Calculated properties

When an O atom (neighbours In at 2.11 Å (which has 5 O), In at 2.23 Å (6 O), In at 2.25 Å (6 O), In at 2.33 Å (4 O); 3.52 Å from the defect) at an O vacancy (charge +1; the missing O was bonded to 3 In; nearest metals In at 2.1 Å, In at 2.3 Å, In at 2.4 Å, Ga at 3.6 Å and Zn at 3.7 Å) in amorphous InGaZnO4 of low density (5.53 g/cm³) is calculated with r2SCAN (remark: not checked against measurements; a learned potential made the glass; this form is never the stable one in HSE06), the ¹⁷O a_iso is -64.2 MHz, the ¹⁷O hyperfine principal value (smallest in magnitude) is -57.2 MHz, the intermediate-magnitude principal value of the ¹⁷O hyperfine tensor is -57.2 MHz and the largest-magnitude principal value of the ¹⁷O hyperfine tensor is -78.3 MHz.